First-principles data

Calculations on tetragonal ordered Cs$_{0.125}$K$_{0.875}$Si (No. 91) with derived from HSE06, and from the study of doping limits (r2SCAN+rVV10, against HSE06's band edges) yield an energy span from the hole-doping limit to the electron-doping limit of 1.75 eV.
Calculations on the (110) cubic Os$_4$Nd$_3$Ge$_{13}$ surface (No. 223) with r2SCAN yield an E$_{surf}$ of 1.20 J/m2.